First-principles data

pristine Mo(110), ordered monolayer of the phosphonic acid C8H19O3P (R-PO(OH)2 → RPO3H* + ½ H2, R = octyl), 4.77 molecules per nm², 1 per cell by rev-vdW-DF2 (remark: this kind of calculation missed its lab check; such changes were mostly too negative) → work-function modification Δϕ due to the coating -2.76 eV
pristine Cu(100), ordered monolayer of the carboxylic acid C3H6O2 (R-COOH → RCOO* + ½ H2, R = ethyl), 5.26 molecules per nm², 2 per cell by optB88-vdW on rev-vdW-DF2 geometries (remark: this kind of calculation missed its lab check; such changes were mostly too negative; noisy by about 0.05 eV) → work-function modification Δϕ due to the coating -0.79 eV
pristine Ru(0001), ordered monolayer of the thiol C11H22S (R-SH → RS* + ½ H2, R = undec-10-enyl), 4.54 molecules per nm², 2 per cell by r²SCAN+rVV10 on rev-vdW-DF2 geometries (remark: this kind of calculation missed its lab check; such changes were mostly too negative) → work-function modification Δϕ due to the coating -1.65 eV
bare (001) surface of the monoclinic polymorph of HfO2, ordered monolayer of the phosphonic acid C12H27O3P (R-PO(OH)2 → RPO3H* + H*, R = dodecyl, H* on a surface anion), 2.53 molecules per nm², 2 per cell by rev-vdW-DF2 (remark: this kind of calculation missed its lab check; such changes were mostly too negative; protons moved, so the layer isn't quite the equation's product; includes a rearrangement of the surface) → WF shift vs. uncoated substrate (flat-band vacuum-level step) -2.03 eV
α-Al2O3 (surface orientation (0001), no adsorbates), ordered monolayer of the phosphonic acid C2H7O3P (R-PO(OH)2 → RPO3H* + H*, R = ethyl, H* on a surface anion), 5.11 molecules per nm², 1 per cell by rev-vdW-DF2 (remark: this kind of calculation missed its lab check; such changes were mostly too negative; protons moved, so the layer isn't quite the equation's product; includes a rearrangement of the surface) → WF shift vs. uncoated substrate (flat-band vacuum-level step) -0.20 eV
bare W(110), ordered monolayer of the carboxylic acid C13H10O2 (R-COOH → RCOO* + ½ H2, R = biphenyl-4-yl), 4.04 molecules per nm², 2 per cell by BEEF-vdW on rev-vdW-DF2 geometries (remark: this kind of calculation missed its lab check; such changes were mostly too negative) → work-function modification Δϕ due to the coating -1.79 eV
pristine Co(0001), ordered monolayer of the thiol C8H18S (R-SH → RS* + ½ H2, R = octyl), 3.81 molecules per nm², 1 per cell by rev-vdW-DF2 (remark: this kind of calculation missed its lab check; such changes were mostly too negative) → work-function modification Δϕ due to the coating -1.91 eV